{"formula": "a-SiO2 (4.1 OH/nm²)", "case": "pyrrole adsorbed, 1.45 nm² cell", "xc": "ωB97M-V//r2SCAN+rVV10", "remark": "not checked against measurements; one patch of a glass that a learned potential made; the reference surface relaxed to a lower form; the slab has a lower form", "molecular adsorption energy (negative if bound) [eV]": -0.90}